Simulation summary

At the r2SCAN+rVV10 with HSE06 band edges level, F-43m BN(100) on Pm-3m BaSnO3(100) shows a valence-band edge of the film above that of the substrate of 0.681 eV and a conduction-band edge of the film above that of the substrate of 3.89 eV.

According to r2SCAN+rVV10 with HSE06 band edges, an orthorhombic CsPbBr3(010)/cubic ZrOS(100) stack has a valence-band edge of the film above that of the substrate of 1.04 eV and a conduction-band edge of the film above that of the substrate of -0.773 eV.

According to r2SCAN+rVV10 with HSE06 band edges, Fm-3m CaF2(111) on P63mc GaN(0001)A has a valence-band edge of the film above that of the substrate of -3.58 eV and a conduction-band edge of the film above that of the substrate of 2.71 eV.

According to r2SCAN+rVV10 with HSE06 band edges, an orthorhombic PtF4(100)/orthorhombic FeP2(010) stack has a valence-band edge of the film above that of the substrate of 0.620 eV and a conduction-band edge of the film above that of the substrate of 2.31 eV.

According to r2SCAN+rVV10 with HSE06 band edges, a cubic CdTe(110)/cubic BaSnO3(110) stack, lattice match 2 has a valence-band edge of the film above that of the substrate of 1.63 eV and a conduction-band edge of the film above that of the substrate of 0.340 eV.

According to r2SCAN+rVV10 with HSE06 band edges, a monoclinic HfSe3(001)/orthorhombic antiperovskite Ba3GeO(010) stack has a valence-band edge of the film above that of the substrate of -0.359 eV and a conduction-band edge of the film above that of the substrate of -0.113 eV.

According to r2SCAN+rVV10 with HSE06 band edges, Pnnm InS(010) on Pm-3m SrZrO3(110), fit 2 has a valence-band edge of the film above that of the substrate of 1.83 eV and a conduction-band edge of the film above that of the substrate of -1.13 eV.

According to r2SCAN+rVV10 with HSE06 band edges, a sulvanite-type Cu3VSe4(100)/kesterite Cu2ZnSnS4(001) stack has a valence-band edge of the film above that of the substrate of -0.483 eV and a conduction-band edge of the film above that of the substrate of -0.116 eV.

At the r2SCAN+rVV10 with HSE06 band edges level, a hexagonal K3P(0001)/hexagonal MoTe2(0001) stack shows a valence-band edge of the film above that of the substrate of 0.644 eV and a conduction-band edge of the film above that of the substrate of 0.308 eV.

At the r2SCAN+rVV10 with HSE06 band edges level, a trigonal SnS2(0001)/tetragonal BaSe3(100) stack shows a valence-band edge of the film above that of the substrate of -1.19 eV and a conduction-band edge of the film above that of the substrate of -0.767 eV.

According to r2SCAN+rVV10 with HSE06 band edges, a lorándite TlAsS2(001)/rock-salt MgO(100) stack has a valence-band edge of the film above that of the substrate of 1.05 eV and a conduction-band edge of the film above that of the substrate of -3.49 eV.

At the r2SCAN+rVV10 with HSE06 band edges level, a SnSe(100) (Pnma)/orthorhombic SnS(100) stack shows a valence-band edge of the film above that of the substrate of 0.0727 eV and a conduction-band edge of the film above that of the substrate of -0.173 eV.

According to r2SCAN+rVV10 with HSE06 band edges, a cubic Ho2O3(110)/eulytite-type Bi4Ge3O12(110) stack (remark: 4f levels left out) has a valence-band edge of the film above that of the substrate of 0.246 eV and a conduction-band edge of the film above that of the substrate of 1.20 eV.

According to r2SCAN+rVV10 with HSE06 band edges, a hexagonal WS2(0001)/cubic SnF3(111) stack has a valence-band edge of the film above that of the substrate of 2.11 eV and a conduction-band edge of the film above that of the substrate of -0.357 eV.

At the r2SCAN+rVV10 with HSE06 band edges level, an orthorhombic Pb3O4(100)/cubic SrTiO3(110) stack shows a valence-band edge of the film above that of the substrate of 0.625 eV and a conduction-band edge of the film above that of the substrate of -0.969 eV.

At the r2SCAN+rVV10 with HSE06 band edges level, Cmc21 Ge2ON2(010) on P6322 BaAl2O4(0001) shows a valence-band edge of the film above that of the substrate of 0.614 eV and a conduction-band edge of the film above that of the substrate of -0.562 eV.

According to r2SCAN+rVV10 with HSE06 band edges, a cubic Li2S(111)/hexagonal MoTe2(0001) stack has a valence-band edge of the film above that of the substrate of -0.468 eV and a conduction-band edge of the film above that of the substrate of 2.65 eV.

At the r2SCAN+rVV10 with HSE06 band edges level, a cubic BP(100)/rhombohedral AgScO2(01-12) stack shows a valence-band edge of the film above that of the substrate of 2.25 eV and a conduction-band edge of the film above that of the substrate of 0.675 eV.

According to r2SCAN+rVV10 with HSE06 band edges, a cubic BAs(110)/rhombohedral NaYS2(10-14) stack, lattice match 3 has a valence-band edge of the film above that of the substrate of 1.22 eV and a conduction-band edge of the film above that of the substrate of -0.203 eV.

At the r2SCAN+rVV10 with HSE06 band edges level, a rhombohedral B6P(10-11)/tetragonal CdZnTe2(112) [zincblende (110)] stack shows a valence-band edge of the film above that of the substrate of -0.690 eV and a conduction-band edge of the film above that of the substrate of 0.984 eV.

According to r2SCAN+rVV10 with HSE06 band edges, a trigonal BeF2(10-11)/cubic SrS(100) stack has a valence-band edge of the film above that of the substrate of -5.85 eV and a conduction-band edge of the film above that of the substrate of 1.80 eV.

According to r2SCAN+rVV10 with HSE06 band edges, an orthorhombic MgGeN2(010)/orthorhombic NdRhO3(100) stack (remark: 4f levels left out) has a valence-band edge of the film above that of the substrate of -0.409 eV and a conduction-band edge of the film above that of the substrate of 1.49 eV.

At the r2SCAN+rVV10 with HSE06 band edges level, an orthorhombic Sr3Sn2O7(001)/tetragonal CuGaSe2(103) stack shows a valence-band edge of the film above that of the substrate of -2.61 eV and a conduction-band edge of the film above that of the substrate of 0.160 eV.

According to r2SCAN+rVV10 with HSE06 band edges, a hexagonal AgCoO2(0001)/orthorhombic TlF3(010) stack has a valence-band edge of the film above that of the substrate of 2.56 eV and a conduction-band edge of the film above that of the substrate of 2.12 eV.